Relaxed structures from a DFT study of a vacancy of O next to a vacancy of O in ZrSiO4 (I41/amd)

They can include metastable forms, forms that only their symmetry keeps from distorting, and reference structures, such as a clean host or a free molecule. Many lattices were held, and may come from another functional. Learned potentials proposed many of the starting structures, and made any amorphous part.

A supercell with the defect (118 O, 30 Si and 30 Zr atoms, charge -2), relaxed in r2SCAN:
178
Lattice="-9.9342 3.3114 -8.982 3.3114 9.9342 8.982 9.9342 -3.3114 -8.982" pbc="T T T"
O 0.002 0.421 -16.792
Si 0.004 1.64 -15.711
O -1.219 1.635 -14.648
O 1.227 1.647 -14.647
Zr -3.298 1.666 -14.22
O 3.314 -0.441 -13.792
O -0.022 3.748 -13.162
Zr 0.022 1.661 -12.677
O -2.086 1.629 -12.309
O -4.524 1.656 -12.289
O 2.096 1.731 -12.313
O 2.098 4.931 -11.654
Zr 6.617 -1.647 -11.225
Si -3.289 1.656 -11.227
Zr -0.021 4.93 -11.228
Si 3.24 1.883 -11.088
O 0.081 0.452 -10.78
O -6.607 2.872 -10.798
O -0.032 2.889 -10.813
O 3.311 0.429 -10.23
O -3.284 2.88 -10.157
O 3.321 7.03 -10.153
Zr 3.3 4.902 -9.766
Si 6.563 1.654 -9.701
Zr -3.318 4.978 -9.73
Si 0.329 1.701 -9.646
O 5.407 -1.652 -9.304
O 7.843 -1.66 -9.302
O 5.399 4.949 -9.312
O -5.406 4.969 -9.305
O -1.239 4.98 -9.29
O 1.195 4.969 -9.328
O -1.085 1.678 -8.68
O 1.224 8.266 -8.66
O 5.386 1.65 -8.601
Zr 2.871 1.666 -8.437
Zr -3.207 1.663 -8.253
Si 6.622 -1.659 -8.229
Si -6.621 4.965 -8.222
Si -0.008 4.968 -8.234
Zr 3.325 8.249 -8.236
O 3.207 3.713 -7.907
O 3.237 -0.426 -7.836
O -3.313 3.755 -7.809
O -3.33 6.197 -7.804
O 3.315 6.15 -7.821
O -6.617 3.742 -7.158
O 0.019 3.753 -7.158
O 6.647 3.759 -7.159
O -6.621 6.19 -7.161
O -0.002 6.19 -7.162
O 6.615 6.19 -7.172
O 6.643 -0.454 -7.147
Zr 6.559 1.653 -6.757
Si 3.284 4.908 -6.776
Zr 0.021 1.637 -6.733
Si -3.322 4.974 -6.731
Zr 0.002 8.275 -6.737
O -4.531 1.656 -6.31
O -2.102 1.656 -6.33
O 2.095 1.685 -6.306
O 8.708 1.661 -6.334
O -4.533 8.29 -6.312
O -2.091 8.275 -6.313
O 2.098 8.271 -6.318
O 4.536 8.272 -6.321
O 4.637 1.668 -6.133
O 2.082 4.938 -5.679
O 4.515 4.889 -5.709
O -4.54 4.967 -5.651
O -2.098 4.971 -5.666
O 8.716 4.984 -5.664
Si 9.914 1.658 -5.25
Zr 6.616 4.956 -5.252
Si -3.311 1.657 -5.245
Si 3.321 1.662 -5.243
Zr -6.631 4.969 -5.18
Zr -0.019 4.954 -5.235
Si -3.312 8.283 -5.242
Si 3.319 8.274 -5.243
O 0.005 0.418 -4.78
O 6.676 0.421 -4.786
O 0.001 2.886 -4.778
O 6.675 2.897 -4.791
O -6.62 7.076 -4.838
O 0.004 7.056 -4.815
O 6.619 7.054 -4.827
O -0.003 9.494 -4.82
O 3.263 0.439 -4.152
O -3.311 2.875 -4.165
O 9.927 2.875 -4.172
O 3.315 7.046 -4.185
O -3.312 7.065 -4.166
O -3.303 9.503 -4.169
O 3.318 9.494 -4.167
O 3.269 2.874 -4.139
Zr 3.297 4.961 -3.75
Si -6.621 8.276 -3.751
Si -0.002 1.653 -3.729
Si 6.629 1.661 -3.746
Zr -3.376 4.971 -3.713
Zr 9.93 4.963 -3.737
Si 0.006 8.278 -3.744
Si 6.625 8.27 -3.745
O -5.445 5.036 -3.281
O -1.243 4.974 -3.31
O 1.205 4.976 -3.318
O 5.394 4.976 -3.331
O 7.838 4.99 -3.314
O -1.224 1.65 -2.657
O 5.396 1.656 -2.681
O -5.398 8.27 -2.682
O -1.214 8.28 -2.67
O 1.224 8.282 -2.671
O 5.402 8.254 -2.681
O 7.852 8.255 -2.684
O 1.208 1.646 -2.643
O 7.83 1.672 -2.649
Zr 3.303 1.657 -2.247
Si -0.019 4.967 -2.245
Si 6.611 4.987 -2.248
Zr -3.308 8.27 -2.245
Zr 3.323 8.322 -2.238
O 9.927 3.747 -1.827
O -3.348 3.751 -1.816
O 3.305 3.753 -1.816
O -3.331 6.187 -1.808
O 3.301 6.195 -1.828
O 9.94 6.187 -1.817
O -3.297 10.365 -1.819
O -0.003 3.743 -1.175
O 6.607 3.76 -1.178
O 0 6.19 -1.174
O 6.613 6.199 -1.168
O 0.028 10.372 -1.169
Si 3.3 4.981 -0.752
Si 9.936 4.961 -0.751
Zr 6.624 8.339 -0.757
Zr -0.001 1.647 -0.739
Zr 0.005 8.279 -0.748
Si -3.277 11.584 -0.743
O 2.092 1.65 -0.315
O -2.091 8.286 -0.329
O 2.086 8.28 -0.318
O 4.521 8.263 -0.327
O -2.09 4.96 0.293
O 2.081 4.97 0.323
O 4.522 4.975 0.322
O 8.715 4.964 0.323
O -4.509 11.585 0.321
O -2.052 11.588 0.321
Zr 6.617 4.992 0.743
Si -3.315 8.277 0.743
Zr -0.03 4.962 0.75
Si 3.309 8.269 0.751
O 0.003 2.861 1.175
O -0.004 7.066 1.171
O 6.637 7.065 1.186
O 0.017 9.503 1.171
O 3.306 7.046 1.82
O 9.929 7.046 1.816
O 3.317 9.471 1.841
Zr 3.3 4.96 2.24
Si 0.002 8.285 2.246
Si 6.613 8.31 2.234
Zr -3.287 11.594 2.239
O 1.213 4.969 2.67
O 1.219 8.273 3.322
O 5.403 8.275 3.326
O 7.839 8.318 3.311
Zr 3.315 8.28 3.748
O 3.305 6.193 4.173
O 0.015 10.37 4.813
Zr 6.63 8.29 5.239
O 2.093 8.264 5.674
O 4.538 8.26 5.673
Si 3.317 8.254 6.743
O 3.316 9.475 7.817
